Simulation summary

- PdV2C (10-14) surface (R-3m, #166), terminated by V over PdC: DFT (r2SCAN) Δz of surface V (positive away from the slab center) -0.21 Å
- SrMgPd (Pnma), (001) surface, ending in Sr over Pd: DFT (r2SCAN) Δz of surface Sr (positive away from the slab center) 0.09 Å
- WSiO5 (10-1) surface (C2/c, #15), terminated by half a plane of SiO over O: DFT (r2SCAN) Δz of surface O (positive away from the slab center) 0.51 Å, Δz of surface Si (positive away from the slab center) -1.65 Å
- NdScSb (I4/mmm), (101) surface, ending in half a plane of Sc over Nd: r2SCAN+rVV10 Δz of surface Sc (positive away from the slab center) -0.06 Å
- Cu3SrO4 (001) surface (P4/mmm, #123), terminated by half a plane of Sr over Cu3O4: DFT (r2SCAN) Δz of surface Sr (positive away from the slab center) -0.24 Å
- gamma-TeO2 (001) surface (P2_12_12_1, #19), terminated by O over Te: DFT (r2SCAN) Δz of surface O (positive away from the slab center) -0.93 Å
- Co2SrAs2 (101) surface (I4/mmm, #139), terminated by As over Co: DFT (r2SCAN) Δz of surface As (positive away from the slab center) 0.08 Å
- NiAs2O6 (0001) surface (P-31m, #162), terminated by half a plane of Ni over 3 O: r2SCAN+U Δz of surface Ni (positive away from the slab center) -0.58 Å